HSE06 predicts that an Ir_{Ga} center in GaN (charge -1, spin 3/2, about C3v symmetry, nucleus: Ga with 4 N at 1.90 to 1.97 Å, 3.15 Å from the atom with the most spin, mean of 3 alike) (remark: the isotropic part lacks core polarization) has an isotropic ⁶⁹Ga hyperfine coupling a of 11.3 MHz and an axial ⁶⁹Ga hyperfine coupling b (A∥ = a + 2b) of -0.82 MHz.